Formula, System, Method, Remark, Result
the aqueous equilibrium [Cu(H2O)6]²⁺ + C2H3N4⁻ ⇌ [Cu(C2H4N4)(OH)(H2O)3]⁺ + 2 H2O, "ligand, in any protonation state: 3-amino-1,2,4-triazole", PBE0-D3(BJ)/SMD//B3LYP-D4 with 12 explicit outer waters, the same calculation in ωB97M-V/SMD missed its lab check; the method's mean absolute error on like measurements is 2.2 log units, log K for binding at 25 °C 10.8
reaction [Al(H₂O)₆]³⁺ + NCS⁻ ⇌ [Al(NCS)(H₂O)₅]²⁺ + H₂O in aqueous solution, "ligand, in any protonation state: thiocyanate", ωB97M-V/C-PCM//B3LYP-D4 with no outer waters, the same calculation in ωB97M-V/SMD missed its lab check, log K for binding at 25 °C 9.8
aqueous complexation reaction Au(H₂O)₂⁺ + C₅H₇O₂⁻ = Au(C₅H₇O₂)(H₂O)⁰ + H₂O, "ligand, in any protonation state: acetylacetonate", PBE0-D3(BJ)/SMD//B3LYP-D4 with 12 explicit outer waters, the same calculation in ωB97M-V/SMD missed its lab check; the method's mean absolute error on like measurements is 2.2 log units, log K for binding at 25 °C 12.3
the aqueous equilibrium [In(H2O)6]³⁺ + C6H4NO2⁻ ⇌ [In(C6H4NO2)(H2O)4]²⁺ + 2 H2O, "ligand, in any protonation state: picolinate", ωB97M-V/SMD//B3LYP-D4 with 12 explicit outer waters plus a DLPNO-CCSD(T) correction found without them, the same calculation in ωB97M-V/SMD missed its lab check; the method's mean absolute error on like measurements is 2.3 log units, log K for binding at 25 °C 11.6
reaction [Cr(H₂O)₆]³⁺ + C₃H₃N₂⁻ ⇌ [Cr(C₃H₄N₂)(OH)(H₂O)₄]²⁺ + H₂O in aqueous solution, "ligand, in any protonation state: pyrazole", LC-ωPBE-D3(BJ)/SMD//B3LYP-D4 with no outer waters, the same calculation in ωB97M-V/SMD missed its lab check; the method's mean absolute error on like measurements is 8.8 log units, log K for binding at 25 °C 30.3
aqueous complexation reaction [Bi(H₂O)₈]³⁺ + F⁻ = [BiF(H₂O)₇]²⁺ + H₂O, -, ωB97M-V/SMD//B3LYP-D4 with no outer waters, this method missed its lab check; the method's mean absolute error on like measurements is 8.1 log units, log K for binding at 25 °C 21.2; ΔG°_rxn(25 °C) -120.8 kJ mol⁻¹
displacement of one H₂O from [Co(H₂O)₆]²⁺(aq) by C₃H₃N₂⁻(aq) to form [Co(C₃H₄N₂)(OH)(H₂O)₄]⁺(aq), "ligand, in any protonation state: imidazole", ωB97M-V/C-PCM//B3LYP-D4 with no outer waters, the same calculation in ωB97M-V/SMD missed its lab check, log K for binding at 25 °C 14.1
the aqueous equilibrium [Cu(H2O)4]⁺ + C3H6NO2⁻ ⇌ [Cu(C3H6NO2)(H2O)] + 3 H2O, "ligand, in any protonation state: β-alaninate", LC-ωPBE-D3(BJ)/SMD//B3LYP-D4 with no outer waters, the same calculation in ωB97M-V/SMD missed its lab check; the method's mean absolute error on like measurements is 8.8 log units, log K for binding at 25 °C 13.6
the aqueous equilibrium [Ga(H2O)6]³⁺ + C2H3N4⁻ ⇌ [Ga(C2H4N4)(OH)(H2O)4]²⁺ + H2O, "ligand, in any protonation state: 3-amino-1,2,4-triazole", ωB97M-V/SMD//B3LYP-D4 with 12 explicit outer waters plus a DLPNO-CCSD(T) correction found without them, the same calculation in ωB97M-V/SMD missed its lab check; the method's mean absolute error on like measurements is 2.3 log units, log K for binding at 25 °C 11.6
reaction [Ni(H₂O)₆]²⁺ + C₆H₅O₇³⁻ ⇌ [Ni(C₆H₅O₇)(H₂O)₃]⁻ + 3 H₂O in aqueous solution, "ligand, in any protonation state: citrate", PBE0-D3(BJ)/SMD//B3LYP-D4 with no outer waters, the same calculation in ωB97M-V/SMD missed its lab check; the method's mean absolute error on like measurements is 8.8 log units, log K for binding at 25 °C 22.9
the aqueous equilibrium [Ag(H2O)4]⁺ + I⁻ ⇌ [AgI(H2O)] + 3 H2O, -, r²SCAN-D4/SMD//B3LYP-D4 with 12 explicit outer waters, the same calculation in ωB97M-V/SMD missed its lab check; the method's mean absolute error on like measurements is 1.9 log units, log K for binding at 25 °C 5.2
displacement of one H₂O from [Ca(H₂O)₈]²⁺(aq) by H₂PO₄⁻(aq) to form [Ca(H₂PO₄)(H₂O)₇]⁺(aq), "ligand, in any protonation state: phosphate", r²SCAN-D4/SMD//B3LYP-D4 with 12 explicit outer waters, the same calculation in ωB97M-V/SMD missed its lab check; the method's mean absolute error on like measurements is 1.9 log units, log K for binding at 25 °C -0.3
aqueous equilibrium [Ce(H2O)9]⁴⁺ + C2H3O2⁻ ⇌ [Ce(C2H4O2)(OH)(H2O)7]³⁺ + H2O, "ligand, in any protonation state: acetate", ωB97M-V/SMD//B3LYP-D4 with 12 explicit outer waters, this method missed its lab check; the method's mean absolute error on like measurements is 1.8 log units, log K for binding at 25 °C 4.7; ΔG°_rxn(25 °C) -26.7 kJ mol⁻¹
complexation reaction [In(H₂O)₆]³⁺ + C₃H₂O₄²⁻ = [In(C₃H₂O₄)(H₂O)₄]⁺ + 2 H₂O in water, "ligand, in any protonation state: malonate", ωB97M-V/SMD//B3LYP-D4 with 12 explicit outer waters, this method missed its lab check; the method's mean absolute error on like measurements is 1.8 log units, log K for binding at 25 °C 8.6; ΔG°_rxn(25 °C) -48.8 kJ mol⁻¹
aqueous-phase complex formation step [RuF₂(H₂O)₄]⁺ + F⁻ ⇄ [RuF₃(H₂O)₃] + H₂O, -, ωB97M-V/SMD//B3LYP-D4 with 12 explicit outer waters, this method missed its lab check; the method's mean absolute error on like measurements is 1.8 log units, log K for binding at 25 °C -0.6; ΔG°_rxn(25 °C) 3.2 kJ mol⁻¹
[Cu(C₃H₄N₂)(H₂O)₄]²⁺ + C₃H₄N₂ ⇌ [Cu(C₃H₄N₂)₂(H₂O)₃]²⁺ + H₂O in water, "ligand, in any protonation state: imidazole", ωB97M-V/SMD//B3LYP-D4 with 12 explicit outer waters, this method missed its lab check; the method's mean absolute error on like measurements is 1.8 log units, log K for binding at 25 °C 4.9; ΔG°_rxn(25 °C) -28.2 kJ mol⁻¹